Computed values

According to r2SCAN+rVV10, Hf0.5Zr0.5O2:B (12.5 cat%) in the monoclinic P21/c phase with compensating V_O on 3.12% of sites (zero external stress, random alloy modelled by one Hf14Zr14B4O62 SQS) has a mean Born effective charge of B of 2.58 e, a mean Born effective charge of Hf of 5.09 e, a mean Born effective charge of Zr of 5.15 e and a mean Born effective charge of O of -2.48 e.